DFT results

Within DFT-HSE06, the (001) surface of CsTl2NbTe4 (space group I-42m) (18.0 Å film) is found to have a mean distance to the closest neighbouring atom of 2.956 Å, a film thickness (nucleus to nucleus) of 16.65 Å and a shortest interatomic distance d_min of 2.594 Å.
The Cr_Pt defect in Sr₃CuPtO₆ (space group No. 15) (1 in 4) was studied in PBEsol+DMFT (remark: not the ground state), where its largest persistent d-electron local moment in the paramagnet equals 2.805 μB and its largest instantaneous d-electron local moment equals 3.020 μB.